DFT results

vdW-DF3-opt2 predicts that hexagonal ordered CaSe$_{0.5}$Te$_{0.5}$ (P$\bar{6}$m2, hexagonal) has a lowest optical phonon at the zone centre (negative if imaginary) of 66.01 cm⁻¹.
DFT-PBEsol gives hexagonal LaInO$_3$ (lanthanum indium oxide) (P6$_3$/mmc, hexagonal) an energy of formation of -2.6 eV/atom.
PBEsol+SOC gives tetragonal ScRuCo$_2$C (scandium ruthenium cobalt carbide) (P4/mmm, tetragonal) a net moment of 0.2 μB/atom.
DFT-r2SCAN gives orthorhombic CoAsS (Pmn2$_1$, orthorhombic) a lattice constant a of 3.466 Å, a lattice constant b of 4.585 Å, a lattice constant c of 5.547 Å, a density of 6.250 g/cm³ and a mean distance to the nearest neighbour of 2.269 Å. When CoAsS (cobaltite, Pca21) is measured, the density is 6.33 g/cm³ (natural mineral).
DFT-r2SCAN predicts that cubic Rh-Ir-Al compound RhIrAl$_2$ (Fm$\bar{3}$m, cubic) has a density of 10.88 g/cm³, a mean distance to the nearest neighbour of 2.587 Å, a lattice constant a of 5.974 Å and a mean distance from the Ir site to its 8 nearest neighbours of 2.587 Å.
DFT-HSE06 gives monoclinic VNb$_2$CN$_2$ (Cm, monoclinic) (remark: doubtful: it includes the strain energy of another functional's geometry) an energy of formation of -0.9 eV/atom.
DFT (LDA) gives trigonal Sc-Mn-Os-Sn compound Sc$_2$MnOs$_2$Sn (P$\bar{3}$m1, trigonal) a density of states within about 0.2 eV of the Fermi level of 0.687 states/eV per atom, a spin polarisation near the Fermi level of -58.63 % and a largest spin moment on one atom of 2.904 μB.
HISS+SOC predicts that trigonal Pb$_2$NH (P$\bar{3}$m1, trigonal) has a volume of 17 Å³/atom.
r2SCAN+SOC gives trigonal Hf$_3$PtSe$_8$ (hafnium platinum selenide) (P$\bar{3}$m1, trigonal) (remark: doubtful: it includes the strain energy of another functional's geometry) an energy of formation of -1.3 eV/atom.
DFT-PBEsol gives NbMo2Si6 (C222) (-1% biaxial strain in the (001) plane) a lowest optical phonon at the zone centre (negative if imaginary) of 178.0 cm⁻¹.
DFT-HSE06 gives orthorhombic Sr$_2$IrGe (strontium iridium germanide) (Amm2, orthorhombic) a density of states within about 0.2 eV of the Fermi level of 0.439 states/eV per atom and a mean Fermi velocity of 4.533 10⁵ m/s.
rev-vdW-DF2 predicts that rhombohedral ordered InAs$_{0.75}$Sb$_{0.25}$ (R3m, rhombohedral) has an energy of formation of -0.1 eV/atom.